DFT results

crystal; system; method; remark; result
pristine TiN(100); "reaction [CH3O]* + Mo(cht)(CO)3 → [CH3O]Mo(cht)(CO)2* + CO (Mo(cht)(CO)3 = tricarbonyl(cycloheptatriene)molybdenum) at a full inhibitor layer of trimethoxy(propyl)silane (bound by Si(nPr)(OMe)3 → SiC5H13O2* + CH3O*; 1.7 per nm²), less one molecule per cell,, 1.78 nm² cell, gas at 10 Pa"; transition-state theory on rev-vdW-DF2//r2SCAN+rVV10; "not checked against measurements; a spectator ligand has slipped on or left its metal; the separated products may be too high; with estimated vibrations"; "Arrhenius activation energy of desorption of the gaseous product (250 °C) 0.97 eV; log10 of the rate constant of desorption of the gaseous product in s⁻¹ (250 °C) 7.5"
methylated amorphous SiO2 with 2.8 Si-CH3/nm² and 1.4 OH/nm² (model of SiOCH); reaction O-H* + Co(iPr-amd)2 → O-Co(iPr-amd)* + HiPr-amd (Co(iPr-amd)2 = bis(N,N'-diisopropylacetamidinato)cobalt), 1.45 nm² cell, gas at 10 Pa; transition-state theory on r2SCAN+rVV10; "not checked against measurements; one patch of a glass that a learned potential made; the slab may have a lower form"; "Arrhenius activation energy of desorption of the gaseous product (250 °C) 1.12 eV; log10 of the prefactor of desorption of the gaseous product in s⁻¹ (250 °C) 19.5; log10 of the rate constant of desorption of the gaseous product in s⁻¹ (250 °C) 8.7"
4H-SiC(0001), with one H on each top Si atom; reaction Si-H* + Hf(MeCp)2Me(OMe) → Si-Hf(MeCp)2(OMe)* + CH4 (Hf(MeCp)2Me(OMe) = methoxo(methyl)bis(methylcyclopentadienyl)hafnium), 0.98 nm² cell, gas at 10 Pa; transition-state theory on r2SCAN+rVV10; "not checked against measurements; on the hexagonally stacked one of this polytype's two terraces"; "Arrhenius activation energy of desorption of the gaseous product (250 °C) 0.08 eV; log10 of the prefactor of desorption of the gaseous product in s⁻¹ (250 °C) 13.7; log10 of the rate constant of desorption of the gaseous product in s⁻¹ (250 °C) 13.0"
clean (0001) surface of ruthenium; "reaction [C6H5O3P]H* + Ru(EtCp)2 → [C6H5O3P]Ru(EtCp)* + EtCpH (Ru(EtCp)2 = bis(ethylcyclopentadienyl)ruthenium) at a full inhibitor layer of phenylphosphonic acid (bound by PhPO3H2 → PC6H6O3* + ½ H2; 1.9 per nm²), 1.57 nm² cell, gas at 10 Pa"; transition-state theory on optB88-vdW//r2SCAN+rVV10; "not checked against measurements; with estimated vibrations"; "Arrhenius activation energy of desorption of the gaseous product (250 °C) 2.11 eV; log10 of the rate constant of desorption of the gaseous product in s⁻¹ (250 °C) -1.6"
amorphous Si3N4, surface groups: 4.3 NH2/nm² + 4.3 NH/nm²; reaction N-H* + Y(MeCp)3 → N-Y(MeCp)2* + MeCpH (Y(MeCp)3 = tris(methylcyclopentadienyl)yttrium), 1.16 nm² cell, gas at 10 Pa; transition-state theory on HSE06-D3(BJ)//r2SCAN+rVV10; "not checked against measurements; its edge-sharing tetrahedra may be unusually reactive; one patch of a glass that a learned potential made; the reference surface relaxed to a lower form; the slab has a lower form"; "Arrhenius activation energy of desorption of the gaseous product (250 °C) 0.70 eV; log10 of the rate constant of desorption of the gaseous product in s⁻¹ (250 °C) 10.4"
amorphous HfO2 with a surface F density of 6.7 nm⁻²; "reaction [C4H9S]* + MoO2Cl2 → Cl* + [C4H9S]MoO2Cl at a full inhibitor layer of butanethiol (bound by BuSH + F* → C4H9S* + HF; 4.2 per nm²), less one molecule per cell,, 1.19 nm² cell, gas at 10 Pa"; transition-state theory on r2SCAN+rVV10; "not checked against measurements; one patch of a glass that a learned potential made; other bonds change too; the slab has a lower form; with estimated vibrations"; "Arrhenius activation energy of desorption of the gaseous product (400 °C) 1.08 eV; log10 of the prefactor of desorption of the gaseous product in s⁻¹ (400 °C) 19.5; log10 of the rate constant of desorption of the gaseous product in s⁻¹ (400 °C) 11.5"
hydroxylated (0001) face of hexagonal La2O3 at an areal OH density of 10.0 nm⁻²; reaction Ru(dmbd)(CO)3 → Ru(dmbd)(CO)2* + CO (Ru(dmbd)(CO)3 = tricarbonyl(2,3-dimethylbutadiene)ruthenium), 1.20 nm² cell, gas at 10 Pa; transition-state theory on HSE06-D3(BJ)//r2SCAN+rVV10; "not checked against measurements; the slab has a lower form; the surface has many forms, and lower ones may exist"; "Arrhenius activation energy of desorption of the gaseous product (250 °C) 0.21 eV; log10 of the rate constant of desorption of the gaseous product in s⁻¹ (250 °C) 11.9"
AlN(0001), with NH2 on three in four of the top Al atoms and NH3 on the rest, carrying the product of N-H* + Ru(dmpd)2 → N-Ru(dmpd)* + Hdmpd; reaction Ru(dmpd)* + H2 → RuH* + Hdmpd, 1.00 nm² cell, gas at 10 Pa; transition-state theory on rev-vdW-DF2//r2SCAN+rVV10; "not checked against measurements; a structure isn't fully relaxed; the polar slab has an unscreened field; the precursor's own reaction is doubtful; the reference surface relaxed to a lower form"; "Arrhenius activation energy of desorption of the gaseous product (250 °C) 2.55 eV; log10 of the rate constant of desorption of the gaseous product in s⁻¹ (250 °C) -5.2"